Simulation summary

| formula | space group | system | theory | remark | ionisation energy [eV] |
|---|---|---|---|---|---|
| monoclinic S$_7$TeW$_4$ | No. 8 | ultrathin sheet, thickness 1 layer | WC | doubtful | 5.78 |